Calculated properties

With r2SCAN, we obtain for tetragonal Y$_{2}$In$_{9}$Sn (P4/mmm) a ⟨V$_{Bader}$⟩(Y) of 17.6 Å3, a ⟨V$_{Bader}$⟩(In) of 26.8 Å3 and a ⟨V$_{Bader}$⟩(Sn) of 27.2 Å3.
Calculations on monoclinic Ba$_{2}$Pt$_{6}$AlGe (C2/m) with r2SCAN yield a ⟨V$_{Bader}$⟩(Ba) of 25.2 Å3, a ⟨V$_{Bader}$⟩(Pt) of 24.5 Å3, a ⟨V$_{Bader}$⟩(Al) of 6.6 Å3 and a ⟨V$_{Bader}$⟩(Ge) of 15.1 Å3.
With r2SCAN, we obtain for SrLaY2Fe (P4/mmm) a ⟨V$_{Bader}$⟩(Sr) of 27.1 Å3, a ⟨V$_{Bader}$⟩(La) of 34.9 Å3, a ⟨V$_{Bader}$⟩(Y) of 33.4 Å3 and a ⟨V$_{Bader}$⟩(Fe) of 41.9 Å3.
Calculations on rhombohedral Na$_{3}$CaIn$_{3}$Cl$_{8}$ (R-3m) with r²SCAN+rVV10 yield a ⟨V$_{Bader}$⟩(Na) of 9.1 Å3, a ⟨V$_{Bader}$⟩(Ca) of 12.9 Å3, a ⟨V$_{Bader}$⟩(In) of 30.3 Å3 and a ⟨V$_{Bader}$⟩(Cl) of 33.8 Å3.
Calculations on Mn2Ir (Pnma) with r2SCAN yield a ⟨V$_{Bader}$⟩(Mn) of 11.0 Å3 and a ⟨V$_{Bader}$⟩(Ir) of 19.5 Å3.
Calculations on tetragonal KIr$_{2}$F$_{11}$ (I4/mcm) with r2SCAN yield a ⟨V$_{Bader}$⟩(K) of 20.1 Å3, a ⟨V$_{Bader}$⟩(Ir) of 11.0 Å3 and a ⟨V$_{Bader}$⟩(F) of 15.3 Å3.
With r2SCAN, we obtain for HfPdSn (P63mc) a ⟨V$_{Bader}$⟩(Hf) of 15.5 Å3, a ⟨V$_{Bader}$⟩(Pd) of 21.7 Å3 and a ⟨V$_{Bader}$⟩(Sn) of 22.7 Å3.
With r2SCAN, we obtain for hexagonal CeCuSn (P6$_{3}$/mmc) a ⟨V$_{Bader}$⟩(Ce) of 22.8 Å3, a ⟨V$_{Bader}$⟩(Cu) of 19.2 Å3 and a ⟨V$_{Bader}$⟩(Sn) of 31.2 Å3.
Calculations on tetragonal Au$_{4}$SiP$_{8}$ (I4$_{1}$/a) with r2SCAN yield a ⟨V$_{Bader}$⟩(Au) of 23.1 Å3, a ⟨V$_{Bader}$⟩(Si) of 8.9 Å3 and a ⟨V$_{Bader}$⟩(P) of 18.2 Å3.
Calculations on monoclinic Li$_{4}$Pd$_{3}$PtO$_{8}$ (C2/m) with r2SCAN yield a ⟨V$_{Bader}$⟩(Li) of 3.2 Å3, a ⟨V$_{Bader}$⟩(Pd) of 14.3 Å3, a ⟨V$_{Bader}$⟩(Pt) of 12.3 Å3 and a ⟨V$_{Bader}$⟩(O) of 12.0 Å3.
With r²SCAN+rVV10, we obtain for BiRhCl6 (C2) a ⟨V$_{Bader}$⟩(Bi) of 20.5 Å3, a ⟨V$_{Bader}$⟩(Rh) of 13.2 Å3 and a ⟨V$_{Bader}$⟩(Cl) of 29.4 Å3.
Calculations on tetragonal K$_{4}$Ag$_{3}$Br$_{10}$ (I4/mmm) with r²SCAN+rVV10 yield a ⟨V$_{Bader}$⟩(K) of 23.7 Å3, a ⟨V$_{Bader}$⟩(Ag) of 16.5 Å3 and a ⟨V$_{Bader}$⟩(Br) of 37.3 Å3.